- Mn4Nb4As7 (Fmm2, orthorhombic): PBE net spin moment 0.19 Bohr magnetons per atom
- CoOsZr2 (R-3m, rhombohedral), +3% biaxial strain in the (110) plane: HISS (remark: not the ground state) net spin moment 0.00 Bohr magnetons per atom
- Ni6PtSn (P4/mmm, tetragonal): WC net spin moment 0.24 Bohr magnetons per atom
- MnGeI4 (C2/m, monoclinic): LDA net spin moment 0.83 Bohr magnetons per atom
- Pt2Rh3Fe2 (C2/m, monoclinic), on the lattice of Ir2Rh3Pt2: PBEsol net spin moment 1.03 Bohr magnetons per atom
- Fe2PtB2 (P4/mbm), on the lattice of Fe2NiB2: PBEsol net spin moment 0.51 Bohr magnetons per atom
- A-type gadolinium(III) oxide, +1.8% shear strain between [11-20] and [1-100]: PBEsol+SOC net spin moment 2.78 Bohr magnetons per atom
- RuMn3Ti4 (Pmmm, orthorhombic), -1.6% biaxial strain in the (001) plane: r2SCAN (remark: doubtful) net spin moment 0.26 Bohr magnetons per atom
- Bi2FeCoO8 (Cmmm, orthorhombic): TM net spin moment 0.37 Bohr magnetons per atom
- Bi2FeCaO6 (R3, rhombohedral): PBEsol net spin moment 0.20 Bohr magnetons per atom
- Co2ScO6 (P-31m): LDA net spin moment 0.33 Bohr magnetons per atom
- CuMn4Hf5 (P4/mmm, tetragonal), +1.2% uniaxial strain along [110]: HSEsol net spin moment 0.47 Bohr magnetons per atom